DFT results

DFT (PBEsol) run on Ru diffusion in Cu (bulk) (remark: the same calculation in r2SCAN missed its lab check) finished: migration barrier of the pair of substitutional Ru and a vacancy on Cu sites = 1.33 eV